compound	method	work of separation [J/m²]	shortest distance across [Å]	interface dipole [eV]
C2/c BiVO4(010) on P21 HfZrO4(001) [ferroelectric hafnia (100)]	r2SCAN+rVV10	2.33	2.23	-0.152